Simulation summary

SnHg2GeAs2P2 (C2) / AM05 (remark: doubtful: it includes the strain energy of another functional's geometry) / excess enthalpy over a mechanical mixture of I-4 Hg2SnGeAs4 and I-4 Hg2SnGeP4 3.670 meV per atom
SnHg2GeAs3P (P1) / r2SCAN / excess enthalpy over a mechanical mixture of I-4 Hg2SnGeAs4 and I-4 Hg2SnGeP4 2.060 meV per atom
SnHg2GeAsP3 (P1) / AM05 (remark: doubtful: it includes the strain energy of another functional's geometry) / excess enthalpy over a mechanical mixture of I-4 Hg2SnGeAs4 and I-4 Hg2SnGeP4 1.143 meV per atom